DFT results

Compound; Symmetry; Case; Functional; GGA-PBEsol atomic volume [Å³/atom]; PBEsol formation energy [eV per atom]
Al3Mg8Ag3S14; P2_1; compare: mixture; DFT (PBEsol); 22.01; -1.127